Simulation summary

monoclinic ordered MoSe₁.₅Te₀.₅ [Pm] by rMS-RPBEl -> density of states N(E) averaged over approximately EF ± 0.2 eV 0.194 states/eV per atom